Calculated properties

ωB97M-V//ωB97X-D3(BJ) gives gaseous Mg(NH2)2 (name: diamidomagnesium) (remark: not checked against measurements) a vertical ionisation energy (VIE) of 8.79 eV, an adiabatic ionization energy of 8.56 eV, an electron affinity E(optimized neutral) − E(optimized anion) of 0.04 eV and a VDE (anion) of 0.57 eV.
r2SCAN gives a neutral Ta vacancy defect (VTa) in tantalum nitride TaN in P-6m2 (remark: not checked against measurements) an E_f (bulk Ta reference) of 3.66 eV.
a collision-limit estimate on PBE0-D3(BJ) predicts that the gas-phase reaction [GaH2(OiPr)]2 → 2 GaH2(OiPr) (remark: not checked against measurements) has a log₁₀ of the upper-bound high-pressure-limit rate coefficient in s⁻¹ at 200 °C of -0.3, a log₁₀ of the upper-bound high-pressure-limit rate coefficient in s⁻¹ at 300 °C of 3.4 and a log₁₀ of the upper-bound high-pressure-limit rate coefficient in s⁻¹ at 400 °C of 5.9.
r2SCAN+rVV10 predicts that a surface In atom (bonded to 5 O, and to O of the adsorbate; 0.9 Å below the adsorbate-free surface's top heavy atom; one of 2 alike) beside reacted acetylacetone (enol) (split into C5H7O2 (on In) and H (on O)) on C-type (bixbyite) In2O3(111) without adsorbates (areal coverage of 0.56 per square nanometer) (remark: other products may be lower) has a distance from In to its nearest bonded O neighbour of 2.13 Å, a maximum bond distance r_max(In–O) of 2.31 Å and an In(surface)-O(adsorbate) bond distance of 2.20 Å.
r2SCAN ΔSCF on HSE06 geometries predicts that a Zn atom (bonded to 2 O at 1.92 to 2.04 Å and 1 In at 2.60 Å; 1.5 Å from the defect's centre; 2.5 Å into the amorphous In3GaZn2O8 from the interface) at an O vacancy (charge 0; 2.8 Å into the amorphous In3GaZn2O8 from the interface) in a stack of a-Al2O3/a-In3GaZn2O8 stack (remark: atoms' shifts narrowly missed their lab check; one small model of the interface; includes a wider rearrangement of the stack) has a Zn 2p BE shift vs. the same atom without the defect of 0.00 eV.
transition-state theory on optB88-vdW//r2SCAN+rVV10 predicts that bis(cyclopentadienyl)dimethylhafnium adsorbed on a full inhibitor layer of trimethoxy(propyl)silane (bound by Si(nPr)(OMe)3 + H* → SiC5H13O2* + CH4O; 2.5 per nm²), less one molecule per cell, on a-HfO2 with a surface OH coverage of 6.7 per nm² (lateral cell area: 1.19 nm²) (remark: not checked against measurements; one patch of a glass that a learned potential made; with estimated vibrations) has an Arrhenius Ea for molecular desorption at 250 °C of 1.16 eV, a log10 of the rate constant for non-dissociative desorption in s⁻¹ at 150 °C of 4.0, a log10 of the rate constant for non-dissociative desorption in s⁻¹ at 250 °C of 6.6 and a log10 of the rate constant for non-dissociative desorption in s⁻¹ at 350 °C of 8.4.
r2SCAN gives the 60° (-9 3 4)/(-5 -1 20) asymmetric grain boundary in C11b MoSi2 (remark: not checked against measurements; a lower structure may exist) a γGB of 1.73 J/m2.
HSE06 on r2SCAN geometries predicts that a Zn atom (bonded to 4 O; 3.80 Å from the defect) at an O vacancy holding one H (charge -1; as H on metal; the missing O was bonded to 1 Ga and 2 Zn; nearest metals Ga at 1.9 Å, Zn at 2.0 Å, Zn at 2.5 Å, Zn at 3.5 Å and Zn at 3.6 Å) in a-In–Ga–Zn–O with cation ratio In:Ga:Zn = 1:1:4 (remark: such values missed their lab check; a learned potential made the glass; metals trap two of the electrons, and in HSE06 such forms are almost never as stable as charge +1; includes a lasting rearrangement of the glass) has a C_Q(⁶⁷Zn) of -23.4 MHz.
LDA gives polar orthorhombic ZrO2 (space group Pca2_1) with 9.38% of the cations replaced by Y and 9.38% by V (fully relaxed (zero stress), one Zr26Y3V3O64 SQS realization, single ferroelectric domain, Voigt axes 1 ∥ long lattice vector and 3 ∥ P counted from fluorite) (remark: not checked against measurements; uncertain, as one strain is very soft; functionals disagree widely) a d33 of -2.1 pm/V.
r2SCAN with a full core hole predicts that an O atom (neighbours Zn at 1.96 Å (which has 4 O), Zn at 2.05 Å (4 O), In at 2.07 Å (5 O), Zn at 2.36 Å (5 O), Zn at 2.44 Å (5 O)) in amorphous In-Zn oxide (In:Zn = 1:3) (defect-free, quenched sample 2, 1 eV broadening, energy scale calibrated to ZnO's measured peak) (remark: such values missed their lab check; a learned potential made the glass) has an O K-edge XANES onset energy at σ = 0.25 Mb of 531.63 eV, an absorption-weighted mean photon energy ⟨E⟩ at the O K edge from 528 to 548 eV of 538.35 eV, an O K-edge XANES peak energy (peak 1 of 2) of 533.6 eV and an O K-edge absorption peak energy (2nd of 2 peaks) of 544.9 eV.
HSE06-D3(BJ)//r2SCAN+rVV10 with a ωB97M-V cluster correction gives the etch step (*Ge)2(*GeH)GeH + HBr(g) → (*Ge)2(*GeH)GeBr + H2(g) (HBr replacing H) on hydrogen-passivated Ge(100)-2×1 surface with one hydrogen atom on each dimer atom (periodic slab with a lateral area of 1.28 nm²) (remark: not checked against measurements) an initial-state adsorption energy Ead (negative for binding) of -0.23 eV, an energy of the separated products relative to the separated reactants of -0.85 eV, an E(adsorbed products) − E(separated reactants) of -0.92 eV and a desorption energy of the gas-phase product of 0.07 eV.
DD-PBE0 on HSE06 geometries gives a silicon–oxygen divacancy (VSi–VO) in low quartz (SiO2) (charge -1, spin 1/2, about C1 symmetry, nucleus: O with 1 Si at 1.60 Å, 2.43 Å from the atom with the most spin) an a_iso(¹⁷O) of -95.7 MHz, a ¹⁷O anisotropic hfi parameter (A∥ − a)/2 of -73.8 MHz, a ¹⁷O quadrupole coupling constant of -7.66 MHz and an atomic spin population (Voronoi partitioning) of 0.469 electrons.
HSE06 on r2SCAN geometries gives a Zn atom (bonded to 4 O; 3.62 Å from the defect) at an O vacancy holding one H (charge -1; as H on metal; the missing O was bonded to 1 In, 1 Ga and 1 Zn; nearest metals Zn at 1.9 Å, In at 2.2 Å, Ga at 2.4 Å, Ga at 3.0 Å and Ga at 3.4 Å) in a-In–Ga–Zn–O with cation ratio In:Ga:Zn = 2:1:1 (remark: such values missed their lab check; a learned potential made the glass; metals trap two of the electrons, and in HSE06 such forms are almost never as stable as charge +1; includes a lasting rearrangement of the glass) a C_Q(⁶⁷Zn) of 21.3 MHz.
RPBE//rev-vdW-DF2 predicts that the reaction Ru(Me-amd)2(CO)2(g) + 5 CH3CH2OH(g) → Ru(s) + 5 CH3CHO(g) + 2 CH2CO(g) + 2 N2(g) + 6 CH4(g) (Me-amd: N,N'-dimethylacetamidinate) (remark: this method missed its lab check, putting depositions too far uphill) has an E_elec(products) − E_elec(reactants) of -0.26 eV, a Gibbs free energy of reaction at 200 °C and 1 bar partial pressure of each gas of -7.63 eV, a Gibbs free energy of reaction at 300 °C and 1 bar partial pressure of each gas of -8.93 eV and a Gibbs free energy of reaction at 400 °C and 1 bar partial pressure of each gas of -10.22 eV.
PBEsol on rescaled r2SCAN geometries predicts that a free-standing [110] nanowire (d = 0.55 nm) of ruthenium silicide RuSi in Pm-3m (longitudinal transport at 300 K, one 8-atom Ru4Si4 unit per period) (remark: not checked against measurements) has a ballistic conductance of 2.51 G₀, a ballistic electrical conductance divided by cross-section area of 0.813 ×10¹⁵ S/m², a specific ballistic conductance (G/A) divided by its bulk value of 1.80, a CRTA conductivity divided by the bulk value at identical τ of 0.804 and a majority-spin fraction of the ballistic conductance of 56 %.
HSE06 on r2SCAN geometries gives an O atom (neighbours Ga at 1.75 Å (which has 3 O), Zn at 1.98 Å (5 O), Zn at 2.01 Å (4 O); 3.06 Å from the defect) at an O vacancy (charge +2; the missing O was bonded to 2 Ga and 1 Zn; nearest metals Ga at 2.3 Å, Ga at 2.8 Å, Zn at 3.4 Å and In at 4.0 Å) in InGaZnO4 (amorphous, low density, 5.24 g/cm³) (remark: such values missed their lab check; a learned potential made the glass) a ¹⁷O quadrupole coupling constant (C_Q) of -5.56 MHz and an asymmetry ηQ of the quadrupole coupling tensor of 0.77.